DFT (r2SCAN) run on BaMgAsCl in P4/nmm finished: volume = 27.7 Å³ per atom
mBEEF run on SrH₂CdO₂Cl₂ in P3m1 finished: volume = 17.4 Å³ per atom
hybrid DFT (HSE06) run on Rh6GaSn in Cmmm finished: volume = 14.3 Å³ per atom
DFT-PBEsol run on MgHf3N4 in Pm-3m finished: volume = 11.1 Å³ per atom
DFT (r2SCAN) run on InGa₂AlSb₄ in C2/m finished: volume = 25.0 Å³ per atom
DFT-PBEsol run on SrZrP₂O₈ in C2/m finished: volume = 13.9 Å³ per atom
DFT (r2SCAN) run on MgBePN₃ in Cm finished: volume = 9.4 Å³ per atom
MACE-MPA-0 (machine-learned potential) run on MgCuGa in I4mm (remark: doubtful: it relaxed to a cell whose proportions differ from the given one's by over 8%) finished: volume = 16.1 Å³ per atom
DFT (r2SCAN) run on Mg₄ZnS₃Se₂ in R3m, (0001)-plane biaxial strain: -1% finished: volume = 23.1 Å³ per atom
OFR2 run on IrAl₃ in P2/c finished: volume = 14.3 Å³ per atom
DFT (r2SCAN) run on La₂CSe in P6₃/mmc finished: volume = 25.1 Å³ per atom
DFT (LDA) run on CaAlNi₄ in F-43m finished: volume = 12.7 Å³ per atom
DFT (LDA) run on AuPbBi in P3m1 finished: volume = 27.0 Å³ per atom
DFT (r2SCAN) run on WCo₂Ni in P4/mmm finished: volume = 11.4 Å³ per atom
r2SCAN+D3(BJ) run on spinel cadmium aluminate finished: volume = 10.4 Å³ per atom
hybrid DFT (HSE06) run on YSc₃In₂N₆ in P3m1, (10-10)-plane biaxial strain: +3% finished: volume = 12.8 Å³ per atom